Calculated properties

Formula, Space group, Case, Method, Remark, Result
zinc-blende AlP, -, cobalt interstitial (Co_i), r2SCAN, a lower state may be missing, μ_Co in the PAW sphere at defect charge state q = 0 1.06 Bohr magnetons
ScAl7N8, "Cm, monoclinic", "cobalt interstitial (Co_i), alloy with ordered site occupancies", r2SCAN, a lower state may be missing, μ_Co in the PAW sphere at defect charge state q = +1 1.70 Bohr magnetons; μ_Co in the PAW sphere at defect charge state q = 0 1.00 Bohr magnetons
tausonite (SrTiO3), -, cobalt interstitial (Co_i), r2SCAN, a lower state may be missing, μ_Co in the PAW sphere at defect charge state q = +2 0.94 Bohr magnetons
alpha-Al2O3, "R-3c, rhombohedral", cobalt at the aluminum position (Co_Al), r2SCAN, -, μ_Co in the PAW sphere at defect charge state q = +1 0.91 Bohr magnetons; μ_Co in the PAW sphere at defect charge state q = -1 2.65 Bohr magnetons; μ_Co in the PAW sphere at defect charge state q = -2 1.88 Bohr magnetons
rutile TiO2, -, cobalt interstitial (Co_i), r2SCAN, a lower state may be missing, μ_Co in the PAW sphere at defect charge state q = +1 2.01 Bohr magnetons